r2SCAN run on PbBi12O20 (space group I23, No. 197) finished: magnetic moment = 0.00 μB per atom